[PBE+D3(BJ)] orthorhombic MgSnO2 (Imma), +1.5% uniaxial strain along [010]: volume = 16.5 Å³ per atom